formula & space group & system & lab value & functional & result \\
\hline
Mo$_2$Re & Fmmm, no. 69 & +1% isotropic strain within the (001) plane & - & PET-OMat-S (machine-learned potential) & volume 15.7 Å³ per atom \\
Ir$_3$Ni$_2$Ge$_2$Si$_3$ & Cmmm, no. 65 & constrained to the Co$_3$Ni$_2$Ge$_2$Si$_3$ lattice & - & PBE+D3(BJ) & density of states within about 0.2 eV of the Fermi level 0.377 states/eV per atom \\
Ru$_5$Co$_3$Al$_8$ & Pmmm, no. 47 & - & - & optB88-vdW & density of states within about 0.4 eV of the Fermi level 0.592 states/eV per atom \\
monoclinic ordered In$_{0.5}$Ga$_{0.5}$AlO$_{3}$ & Cm & - & - & DFT-r2SCAN & mean electron mass 0.32 electron masses \\
Cd$_4$SeTe$_3$ & P3m1, no. 156 & +2% isotropic strain within the (0001) plane & - & bond-order (force field) & lowest optical phonon at the zone centre (negative if imaginary) 34.36 cm⁻¹ \\
W$_3$Mo$_2$ & C2/m, no. 12 & [001], [010] shear strain component = +3% & - & DFT-PBE & density of states within about 0.2 eV of the Fermi level 0.520 states/eV per atom \\
SnTiWTe$_6$ & Cm, no. 8 & - & - & PET-OMat-S (machine-learned potential) & energy of formation -0.25 eV per atom \\
Heusler Co2MnGa & Fm-3m & - & ordered moment = 3 μB (L21, for Mn) & AM05 & density of states within about 0.2 eV of the Fermi level 0.606 states/eV per atom; mean Fermi velocity 1.858 10⁵ m/s; spin polarisation near the Fermi level 65.78 %; largest spin moment on one atom 2.597 μB \\
TiN & - & - & bulk modulus = 277 GPa & DFT-PBEsol & bulk modulus 301 GPa \\
AlAs & - & +4.5% [001] uniaxial strain, lateral dimensions fixed & - & PET-MAD-S 1.6 (machine-learned potential) & energy relative to the unstrained cell 14.89 meV/atom; uniaxial stress, positive in tension 4.547 GPa \\
Cd$_7$S$_6$Se & R3m, no. 160 & -0.5% isotropic strain within the (0001) plane & - & PET-OMAD-S (machine-learned potential) & energy relative to the unstrained cell 0.383 meV/atom; mean in-plane stress, positive in tension -0.481 GPa \\
GeSc$_2$S$_2$Te$_2$ & I$\bar{4}$m2, no. 119 & constrained to the GeAs$_2$S$_2$Te$_2$ lattice & - & DFT-PBE & mean distance to the nearest neighbour 2.689 Å; mean distance from the Sc site to its 6 nearest neighbours 2.791 Å \\